DFT results

At the r2SCAN level, Sm3Lu3MoTe2 [Pnma, orthorhombic] shows a crystallographic density D_x of 8.87 g cm⁻³, an energy above the lowest-energy combination of other phases of 157 meV/atom and a D(E_F) of 0.71 per eV per atom.
At the PBE level, Eu2VO3Br [P4/nmm] shows a crystallographic density D_x of 6.44 g cm⁻³, an energy above the lowest-energy combination of other phases of 69 meV/atom, a cohesive energy of 5.34 eV per atom and a D(E_F) of 0.80 per eV per atom.